a free-standing (101) film of 8 cation layers cut from monoclinic (P21/c) Hf0.5Zr0.5O2, Hf and Zr in alternate planes, with 2 H2O taken up on each face per 41 Å² cell
functional: r2SCAN+rVV10
remark: this method missed its lab check
surface energy per unit area (mean of both faces, relative to the crystal and free H2O at 0 K): 0.46 J m⁻²
adsorption energy per H2O relative to the bare film (negative if favorable): -1.992 eV